DFT results

[HSE06] tetragonal CoCaSi (P4/nmm): DOS within ~0.2 eV of EF = 0.388 states/eV per atom
[SCAN+rVV10] MoSi2-type PdTi2 (I4/mmm), Bi_Ti center, with 25% bismuth: DOS within ~0.4 eV of EF = 0.887 states/eV per atom
[r2SCAN] tetragonal Cu2PtCo(1 0 0) surface (I-4m2), d_slab = 5.5 Å: mean NN distance = 2.569 Å, slab thickness between the outermost nuclei = 3.726 Å, minimum atomic pair distance r_min = 2.553 Å
[rev-vdW-DF2] rhombohedral GeHfO3 (R3m), Ta_Hf center, 1 of 9 replaced (remark: doubtful: it includes the strain energy of another functional's geometry): ΔE_sub = 3.62 eV
[r2SCAN+rVV10] HfSeTe (P-3m1) (remark: doubtful: the gap is so narrow that the bands may be crossed or inverted): theoretical Eg (direct) = 0.921 eV
[r2SCAN+SOC] cubic AuRuNb6 (Pm-3), Ag_Au center, 1 of 4 replaced: DOS within ~0.4 eV of EF = 0.761 states/eV per atom
[GAM] Ag12Zn3Ga (P4/mmm), neutral C interstitial, 32-atom cell, from the pure elements (remark: doubtful: it includes the strain energy of another functional's geometry): formation energy = 4.73 eV
[HSE06] tetragonal VSiSb(1 0 0) surface (P4/nmm), d_slab = 3.5 Å: net magnetization = 0.67 μ_B/atom
[PBEsol] Sc4Ru3Fe (I4/mmm), (100) surface, 11.2 Å film (remark: doubtful): spin polarization ratio near the Fermi energy = -41.42 %
[HSE06] Ru2Pt3 (R-3m), Ag substituting for Pt (next to 12 Pt), 1 in 21: DOS within ~0.4 eV of EF = 0.786 states/eV per atom
[PET-MAD-S 1.6 (machine-learned potential)] Mg3SeTe2 (Cc): bulk modulus B = 39 GPa
[PET-OMAD-S+D3(BJ) (machine-learned potential)] monoclinic BiSn2SbS5 (Cm): bulk modulus B = 49 GPa
[optB88-vdW] monoclinic Ga3In3As4Sb2 (Pm), neutral V_In center (site 3 of 3), 24 atoms per supercell, pure elements as reference (remark: doubtful: it includes the strain energy of another functional's geometry): formation energy = 1.39 eV
[PET-OMat-S (machine-learned potential)] orthorhombic Au2PdTi(0 0 1) surface (Pmmn), d_slab = 9.9 Å: surface formation energy = 1.22 J/m^2
[HSE03] orthorhombic AlGa2Hf2(1 0 0) surface (Fdd2), d_slab = 9.3 Å (remark: doubtful: it includes the strain energy of another functional's geometry): surface formation energy = 1.75 J/m^2
[r2SCAN+rVV10] monoclinic Ni2Pt2W (C2/m): DOS within ~0.4 eV of EF = 0.830 states/eV per atom
[r2SCAN] orthorhombic RuYSi(0 1 0) surface (Pnma), d_slab = 4.3 Å: DOS within ~0.2 eV of EF = 0.502 states/eV per atom
[rVV10] monoclinic ZrSnBr6 (C2/m), 2D sheet, layer count 1: electron affinity (EA) = 4.53 eV
[LDA] L21 GaFe2Ti(1 1 0) surface, d_slab = 4.1 Å: surface formation energy = 2.46 J/m^2
[LDA] tetragonal AlCuV(0 0 1) surface (P4/nmm), d_slab = 8.4 Å (remark: doubtful: it includes the strain energy of another functional's geometry): surface formation energy = 1.99 J/m^2
[HSE06+D3(BJ)] orthorhombic MoW2ZrSe8 (Pmm2) (remark: doubtful: it includes the strain energy of another functional's geometry): formation enthalpy = -0.75 eV/atom
[PBEsol] LiVSe2 (R3m), (11-20) surface, 6.7 Å film: theoretical electronic band gap = 0.31 eV
[r2SCAN+D3(BJ)-ATM] monoclinic ordered Cs0.2Rb0.8F(0 1 0) surface (C2/m), d_slab = 8.0 Å: theoretical Eg (direct) = 5.232 eV
[rVV10] trigonal Pt4SnSe10 (P-3m1), neutral Se_Pt center (site 2 of 2), 45 atoms per supercell: DOS within ~0.4 eV of EF = 0.246 states/eV per atom
[LDA] Cs2GeBr6 (Fm-3m), (111) surface, 12.3 Å film: theoretical electronic band gap = 1.12 eV
[HSE06] orthorhombic Sc5Sb4Se(0 1 0) surface (Immm), d_slab = 8.6 Å (remark: doubtful: it includes the strain energy of another functional's geometry): surface formation energy = 0.56 J/m^2
[rev-vdW-DF2] monoclinic Ta3GeSi5(0 0 1) surface (C2), d_slab = 19.8 Å: DOS within ~0.2 eV of EF = 0.524 states/eV per atom
[r2SCAN] monoclinic ordered SrAs1.5P1.5 (Cm): average volume per atom = 23.9 Å^3/atom
[MACE-MPA-0 (machine-learned potential)] tetragonal Cu4Ni4Pd(1 1 0) surface (I4/mmm), d_slab = 10.7 Å: surface formation energy = 2.20 J/m^2
[PBEsol] trigonal Cu3Ni3Co4 (P3m1): cell parameter a = 2.466 Å, c-axis length = 20.28 Å
[HSE12s] tetragonal Hf4CN3(1 1 0) surface (P4/mmm), d_slab = 11.3 Å: theoretical electronic band gap = 0.00 eV
[HSE06] zircon-type ZrSiO4, Na_Si center, 1 of 6 replaced (remark: doubtful: it includes the strain energy of another functional's geometry): ΔE_sub = 12.85 eV